Calculated properties

- 2H-copper scandium oxide in P63/mmc, No. 194: r²SCAN+U+rVV10 shear modulus G 46 GPa, elastic modulus (E) 126 GPa
- Ag16Cu8RhO32P7 in P1, No. 1: r²SCAN shear modulus G 20 GPa, elastic modulus (E) 54 GPa